Computed values

DFT-r2SCAN run on Ta (space group Im-3m), Cd diffusion via vacancies, occupying the Ta lattice site, associated with a missing Ta atom finished: Q_Bader(Cd), lowest-energy state = -0.85 e, magnetic moment of Cd in the lowest-energy state = 0 Bohr magnetons, defect-induced volume change upon relaxation, lowest-energy state = -5.8 Å3, d_min(Cd-Ta) in the lowest-energy configuration = 2.93 Å
DFT-r2SCAN run on wurtzite GaN (space group P63mc), Cd on Ga's site next to interstitial Ga, charge +2, atom: Cd with 5 N at 2.05 to 2.43 Å and 5 Ga at 2.40 to 2.62 Å, part of the defect finished: ground-state Bader charge of Cd = 0.95 e
DFT-r2SCAN run on NiSi (space group Pnma), Cd diffusion via vacancies, Si-site species + V_Si pair, cell setting with b < a < c finished: Bader atomic charge of cadmium in the transition-state configuration = 0.35 e, local magnetic moment on Cd in the transition state = 0 Bohr magnetons, relaxation volume at the saddle point = 7.3 Å3, d_min(Cd-Ni) at the TS = 2.45 Å, d_min(Cd-Si) at the TS = 2.68 Å
DFT-r2SCAN run on TiN (space group Fm-3m), Cd on N's site finished: Bader charge on Cd = -0.57 e, local magnetic moment on Cd = 0 Bohr magnetons, relaxation volume = 17.0 Å3, minimum Cd-Ti distance = 2.40 Å, minimum Cd-N distance = 3.01 Å
DFT-r2SCAN run on TiTaN2 (space group I41/amd), Cd migration by the vacancy mechanism, an ordered alloy, on N's site, paired with a vacancy of N finished: Bader atomic charge of cadmium in the transition-state configuration = -0.67 e, local magnetic moment on Cd in the transition state = 0 Bohr magnetons, relaxation volume at the saddle point = 21.2 Å3, d_min(Cd-N) at the TS = 2.27 Å, d_min(Cd-Ti) at the TS = 2.39 Å, d_min(Cd-Ta) at the TS = 2.48 Å
DFT-r2SCAN run on MoN (space group Pnma), Cd hopping between interstitial positions, lattice constants b < c < a finished: Q_Bader(Cd), lowest-energy state = 0.91 e, magnetic moment of Cd in the lowest-energy state = 0 Bohr magnetons, defect-induced volume change upon relaxation, lowest-energy state = 29.0 Å3, d_min(Cd-N) in the lowest-energy configuration = 2.27 Å, d_min(Cd-Mo) in the lowest-energy configuration = 2.77 Å
DFT-r2SCAN run on Mo3Si (space group Pm-3n), Cd diffusion via vacancies, occupying the Mo lattice site, associated with a missing Mo atom finished: Q_Bader(Cd), lowest-energy state = 0.15 e, magnetic moment of Cd in the lowest-energy state = 0 Bohr magnetons, defect-induced volume change upon relaxation, lowest-energy state = -1.7 Å3, d_min(Cd-Si) in the lowest-energy configuration = 2.64 Å, d_min(Cd-Mo) in the lowest-energy configuration = 2.87 Å
DFT-r2SCAN run on Mo (space group Im-3m), cleavage along a (100) plane doped with Cd at Mo sites, Cd at the cleaved surface after relaxation, Cd areal density 2.52 nm⁻², i.e. 1 per 4 in-plane primitive cells, uncharged cell, interlayer spacing 1.58 Å at the cut (remark: r2SCAN probably overstates the clean faces' magnetism) finished: Bader charge on Cd = -0.16 e, minimum Cd-Mo distance = 2.94 Å, signed perpendicular distance Δz of Cd above the outermost atom of the host = 0.55 Å
DFT-r2SCAN run on ZrN (space group Fm-3m), Cd migration by the vacancy mechanism, on N's site, paired with a vacancy of N finished: Bader atomic charge of cadmium in the transition-state configuration = -1.45 e, local magnetic moment on Cd in the transition state = 0 Bohr magnetons, relaxation volume at the saddle point = 27.7 Å3, d_min(Cd-Zr) at the TS = 2.50 Å, d_min(Cd-N) at the TS = 3.19 Å
DFT-r2SCAN run on TiC (space group Fm-3m), Cd_{C} finished: Bader charge on Cd = -0.19 e, local magnetic moment on Cd = 0 Bohr magnetons, relaxation volume = 16.6 Å3, minimum Cd-Ti distance = 2.46 Å, minimum Cd-C distance = 3.06 Å
DFT-r2SCAN run on interstitial Cd in amorphous Si3N4, charge state 0, averaged over cells (remark: a learned potential made the glass; the guest binds to a flaw of the glass in some cells) finished: Bader charge of Cd at the start of migration = 0.91 e, total magnetic moment in the initial state of migration = 0.0 Bohr magnetons, nearest-neighbor distance of Cd in the initial state of migration = 2.22 Å, strain energy of the amorphous host at the initial state of the hop = 3.96 eV